Calculated properties

[HSE06] monoclinic Pb3Sn2HgS6 (C2/m) (remark: without LO-TO splitting): highest optical phonon frequency at Γ = 271 cm^-1
[r²SCAN+rVV10] hexagonal TaWMo2Se8 (P-6m2), -3% biaxial strain in the (0001) plane: average volume per atom = 20.1 Å³ per atom
[HSE06] ScSbSe3, freestanding sheet, -0.8% biaxial strain in its plane: calculated bandgap = 1.66 eV
[SevenNet-0 (machine-learned potential)] CaVF5 (Immm) (remark: not the ground state): K0 = 69 GPa
[r²SCAN] monoclinic MoSeTe (Cm): mh* (harmonic average over directions) = 1.180 m₀
[RPA@r²SCAN] orthorhombic MoPtSi (Cmmm): formation enthalpy = -0.19 eV/atom
[PBEsol] trigonal MgGeTeO6 (P312): formation enthalpy = -1.75 eV/atom
[MEAM (force field)] orthorhombic Mn13Fe3 (Amm2): average volume per atom = 12.4 Å³ per atom
[PBEsol] tetragonal WAl3 (I4/mmm): average volume per atom = 14.9 Å³ per atom
[BEEF-vdW] monoclinic Li4Nb4SO7 (Cm), +1.5% biaxial strain in the (001) plane: mh* (harmonic average over directions) = 0.754 m₀
[BEEF-vdW] orthorhombic Cu2TiSeTe2 (Cmc21): formation enthalpy = -0.38 eV/atom
[SG4] trigonal Ga3Al5N7P (P3m1): average volume per atom = 11.7 Å³ per atom
[PBEsol] trigonal SrCa3Au4 (P3m1): average volume per atom = 29.1 Å³ per atom
[HSE06+D3(BJ)] rhombohedral CAl4F6O (R3m): average volume per atom = 18.4 Å³ per atom
[BEEF-vdW] In3GaP4 (R-3m), at 6 GPa: average volume per atom = 19.1 Å³ per atom
[rev-vdW-DF2] tetragonal pentaborane(9) (B5H9) (I4mm): CBM effective mass = 1.08 m₀
[EAM (force field)] PtCo3Al (Imm2) (remark: doubtful: it relaxed to a cell whose proportions differ from the given one's by over 8%; without LO-TO splitting): highest optical phonon frequency at Γ = 300 cm^-1
[LAK] tetragonal AgCu (P4/mmm) (remark: doubtful: it includes the strain energy of another functional's geometry): formation enthalpy = 0.18 eV/atom
[LDA] hexagonal MoTaS4 (P-6m2), -0.5% uniaxial strain along [0001]: D(E) averaged from about 0.2 eV below to about 0.2 eV above EF = 0.408 states/eV per atom, strain energy = 0.115 meV per atom, uniaxial stress σ (positive in tension) = -0.434 GPa
[vdW-DF2] orthorhombic Sr4AuIn3 (Pmm2): formation enthalpy = -0.59 eV/atom
[HSE06] PdAuSb2 (P-3m1), at 1 GPa: calculated bandgap = 0.00 eV
[rigid-ion Morse (force field)] Li2BaSiO4 (I-42m): C44 = 28.10 GPa, Voigt-Reuss-Hill Poisson ratio ν_VRH = 0.305, polycrystalline P-wave velocity = 5.653 km/s, S-wave velocity of the polycrystalline material = 2.996 km/s, Debye temperature derived from elastic moduli = 431.1 K
[PBEsol] LaInS2 (R-3m), at 1.5 GPa: mh* (harmonic average over directions) = 0.332 m₀
[HSE06+D3(BJ)] trigonal VMo3Se6Te2 (P3m1): net magnetic moment μ = 0.08 μB/atom